## AlN(0001) with three F for every four top Al atoms, recoil ejection of F from the surface, kick along the outward normal to the F atom, which has 2 F-Al bonds to the surface and lies 0.49 Å below the highest atom, 1.00 nm² cell at 0 K, one trajectory after a recoil of 8.005 eV
r2SCAN molecular dynamics results
remark: the fragment may still share charge with the slab where its flight was stopped
atomic-sphere magnetic moment of the F at t = 6.11 fs: 0.00 μB
atomic-sphere magnetic moment of the F at t = 12.93 fs: 0.00 μB
atomic-sphere magnetic moment of the F at t = 19.49 fs: 0.00 μB
atomic-sphere magnetic moment of the F at t = 28.68 fs: 0.00 μB
atomic-sphere magnetic moment of the F at t = 39.5 fs: 0.00 μB
atomic-sphere magnetic moment of the F at t = 49.66 fs: 0.34 μB